Computed values

Within DD-RSH-CAM, a Ti interstitial defect in Zn<sub>3</sub>MgSe<sub>4</sub> (space group No. 215) (chemically ordered alloy) (remark: a lower state may be missing; this method missed its lab check on levels) is found to have an emission linewidth at 300 K for hole capture by the +1 charge state of 0.31 eV.
Interstitial Fe in ferroelectric LiNbO3 (space group R3c) was studied in HSE06 hybrid DFT (remark: a lower state may be missing; a less sure level; the guest may have taken a host atom's site; this method missed its lab check on levels), where its emission linewidth at 300 K for hole capture by the +2 charge state equals 0.70 eV.